DFT results

At the PBEsol on HSE06 geometries level, Al on Si's site next to interstitial Cr in diamond cubic Si [Fd-3m] (charge +1, spin 2, about Cs symmetry, nucleus: Si with 4 Si at 2.33 to 2.36 Å, 4.88 Å from the atom with the most spin) shows an atomic spin population (Voronoi partitioning) of 0.026 electrons.